Computed values

PbGe9 (space group I-4m2), +0.5% biaxial strain in the (100) plane by DFT-r2SCAN → DOS near E$_{F}$ (about ±0.2 eV) 0.047 states/eV per atom, total energy per atom referenced to zero strain 0.386 meV/atom, mean in-plane stress σ$_{∥}$ (positive = tensile) 0.631 GPa
In$_{3}$Se$_{4}$ (space group R$\bar{3}$m, rhombohedral), uniaxial [1$\bar{1}$00] strain of -1.2% by r2SCAN+D3(BJ) → DOS near E$_{F}$ (about ±0.2 eV) 0.154 states/eV per atom, total energy per atom referenced to zero strain 0.961 meV/atom, uniaxial normal stress (compression negative) -0.991 GPa
Ti3NbCN2 (space group Imm2) by DFT (LDA) → DOS near E$_{F}$ (about ±0.2 eV) 0.578 states/eV per atom
Pt3SSe2Te3 (space group P3m1) by N12 → DOS near E$_{F}$ (about ±0.2 eV) 0.326 states/eV per atom
PtCu2Al4 (space group C2/m), on the lattice of CoCu2Al4 by DFT-r2SCAN → DOS near E$_{F}$ (about ±0.2 eV) 0.357 states/eV per atom
TiV$_{4}$Cr (space group F$\bar{4}$3m, cubic), lattice parameters set to TiV$_{4}$W values by DFT-r2SCAN (remark: doubtful) → DOS near E$_{F}$ (about ±0.2 eV) 1.159 states/eV per atom, spin polarization P close to the Fermi level -12.79 %, largest local spin magnetic moment μ$_{spin}$ 2.795 Bohr magnetons
Hf$_{3}$S$_{2}$Se$_{2}$Te$_{2}$ (space group P3m1, trigonal), under +5.4% shear between [1$\bar{1}$00] and [0001] by r2SCAN+D3(BJ) → DOS near E$_{F}$ (about ±0.2 eV) 0.153 states/eV per atom, total energy per atom referenced to zero strain 2.029 meV/atom, σ$_{shear}$ 0.392 GPa
Co$_{4}$Zn$_{3}$Sn (space group I4/mmm, tetragonal) by DFT-PBEsol → DOS near E$_{F}$ (about ±0.2 eV) 0.677 states/eV per atom
ZrTaGa4 (space group P6/mmm), on the lattice of ZrScGa4 by HSE12 → DOS near E$_{F}$ (about ±0.2 eV) 0.427 states/eV per atom
IrRuZnGa (space group F$\bar{4}$3m, cubic), +1% equibiaxial strain in (110) by DFT-r2SCAN → DOS near E$_{F}$ (about ±0.2 eV) 0.894 states/eV per atom, mean Fermi velocity ⟨v$_{F}$⟩ 4.541 10⁵ m/s, total energy per atom referenced to zero strain 3.141 meV/atom, mean in-plane stress σ$_{∥}$ (positive = tensile) 3.758 GPa
HgSbTe$_{2}$ (space group Amm2, orthorhombic) by r2SCAN+rVV10 → DOS near E$_{F}$ (about ±0.2 eV) 0.403 states/eV per atom, mean Fermi velocity ⟨v$_{F}$⟩ 8.078 10⁵ m/s
Cu$_{3}$In$_{2}$Bi (space group Amm2, orthorhombic) by LAK → DOS near E$_{F}$ (about ±0.2 eV) 0.331 states/eV per atom